CrF4 in P21/c by r²SCAN+U => largest atomic moment 1.59 μB, magnetisation 0.00 T, lead of parallel spins over the best other order -2 meV per magnetic atom
Li6NiCl8 in Fm-3m by DFT-r2SCAN => largest atomic moment 1.61 μB, magnetisation 0.00 T, lead of parallel spins over the best other order -3 meV per magnetic atom
Ta4FeP in P4/nbm by DFT-r2SCAN => largest atomic moment 1.47 μB, magnetisation 0.00 T, size of the spin polarisation at Fermi level 0.0 %, lead of parallel spins over the best other order -34.2 meV per magnetic atom
GdTaIr2Sb2 in I-42d by DFT-r2SCAN => largest atomic moment 7.04 μB, magnetisation 0.00 T, lead of parallel spins over the best other order -4 meV per magnetic atom